crystal	system	theory	remark	result
one-layer AgSbP₂Se₆ sheet adopting the CuInP₂S₆ structure	high-symmetry nonpolar form, relaxed lattice	DFT-LDA	not checked against measurements	ΔE relative to the polar state 65.37 meV per 10-atom cell
*MoOF₄ → *MoOF₃ + *F on C₂H₅*-precovered Mo(110), 3.6 C₂H₅* nm⁻²	in-plane cell area 1.12 nm²	harmonic transition-state theory on optB88-vdW//rev-vdW-DF2	the same calculation in rev-vdW-DF2 missed its lab check on clean surfaces' barriers; the barrier may be too high, as the path starts above the reactants' lowest state; may be too fast, as any rise to the separated fragments isn't counted	log10(reaction probability per collision from the gas) at 300 °C, site blocking by the layer ignored 0.0